Simulation summary

SevenNet-0 (machine-learned potential) run on Gd2AuBi4 [P-4m2] finished: formation energy = -0.61 eV/atom
RPBE run on trigonal PbGe11 [P3m1] finished: volume = 27.0 Å³/atom
DFT-r2SCAN run on rhombohedral Al4NPSb2 [R3m], under 1 GPa finished: volume = 21.7 Å³/atom
DFT-PBEsol run on orthorhombic TaMo4 [Fmmm] finished: density of states within about 0.2 eV of the Fermi level = 0.542 states/eV per atom
DFT-r2SCAN run on orthorhombic Pt3ZnO6 [Cmmm], uniaxial [100] strain of +1% finished: lattice constant a = 7.197 Å, lattice constant b = 9.925 Å, lattice constant c = 3.176 Å, density = 10.93 g/cm³, mean distance to the nearest neighbour = 2.020 Å, shortest distance from O to its first shell of neighbours = 1.973 Å
WC run on trigonal PbSi7C8 [P3m1] (remark: doubtful: the gap is so narrow that the bands may be crossed or inverted) finished: calculated smallest direct gap = 0.838 eV
PBE+D3(BJ) run on Ca3AsPO7 [I4mm] finished: formation energy = -2.22 eV/atom
DFT-PBE run on monoclinic Tl2ZnTiS4 [C2/m], [100]–[010] shear strain: +4.5% finished: mean distance to the nearest neighbour = 2.572 Å, shortest distance from Zn to its first shell of neighbours = 2.422 Å, longest distance from Zn to its first shell of neighbours = 2.474 Å
PBEsol+U run on Ti3AlN [Pm-3m], at 3 GPa finished: lowest optical phonon at the zone centre (negative if imaginary) = 171.6 cm⁻¹
DFT-PBE run on cinnabar-type mercuric telluride (remark: doubtful) finished: mean electronic relative permittivity = 14.10, long-wavelength refractive index (mean over directions) = 3.755; vs expt.: HgTe (F-43m): refractive index = 3.7; HgTe (zincblende, F-43m): electronic permittivity = 14
DFT-r2SCAN run on tetragonal Co6InO8 [I4/mmm] finished: net magnetic moment = 0.05 μB/atom
DFT-PBEsol run on tetragonal tungsten trisulphide [P4/nmm] (remark: doubtful: it includes the strain energy of another functional's geometry) finished: formation energy = -0.02 eV/atom
PET-OMAD-S (machine-learned potential) run on trigonal Ti2MoN3 [P-3m1] finished: volume = 9.5 Å³/atom
optB88-vdW run on B2 NbRu finished: density of states within about 0.2 eV of the Fermi level = 1.609 states/eV per atom, mean Fermi velocity = 3.094 10⁵ m/s
DFT-PBE run on tetragonal MnNi6Al [P4/mmm] finished: volume = 11.3 Å³/atom
TPSS run on trigonal YScAlN3 [P3m1] finished: calculated band gap = 0.37 eV
DFT-PBEsol run on tetragonal Li2CrF6 [P42/mnm], uniaxial [001] strain of -0.5% finished: lattice constant a = 4.577 Å, lattice constant c = 8.782 Å, density = 3.247 g/cm³, mean distance to the nearest neighbour = 1.864 Å, shortest distance from Cr to its first shell of neighbours = 1.818 Å, longest distance from Cr to its first shell of neighbours = 1.836 Å
WC run on rhombohedral RuCoSi4 [R-3m], under 1.5 GPa finished: density of states within about 0.2 eV of the Fermi level = 0.298 states/eV per atom
DFT (LDA) run on Pb5Ge2Si5 [P3m1], at 8 GPa finished: volume = 23.1 Å³/atom
MS2 run on tetragonal Zr2CN [P4/mmm], [110]–[001] shear strain: +3.6% finished: density of states within about 0.4 eV of the Fermi level = 0.251 states/eV per atom, energy relative to the unstrained cell = 8.205 meV/atom, shear stress = 5.822 GPa
DFT-r2SCAN run on tetragonal WCo3PtNi3 [P-4m2], uniaxial [110] strain of +1% finished: lattice constant a = 3.670 Å, lattice constant c = 7.078 Å, density = 12.75 g/cm³, mean distance to the nearest neighbour = 2.536 Å, shortest distance from W to its first shell of neighbours = 2.523 Å, longest distance from W to its first shell of neighbours = 2.607 Å
MACE-MPA-0 (machine-learned potential) run on tetragonal RuCoAl2 [P4mm] finished: lowest optical phonon at the zone centre (negative if imaginary) = 70.30 cm⁻¹
DFT-PBE run on rhombohedral ordered Ge2.5Si0.5N4 [R-3m], biaxially strained by +1.5% in the (0001) plane finished: lattice constant a = 5.904 Å, lattice constant c = 14.18 Å, density = 5.859 g/cm³, mean distance to the nearest neighbour = 1.943 Å, shortest distance from N to its first shell of neighbours = 1.890 Å, longest distance from N to its first shell of neighbours = 2.021 Å
DFT-PBEsol run on Cd2SSe [I212121], +1% biaxial strain in the (001) plane finished: volume = 26.6 Å³/atom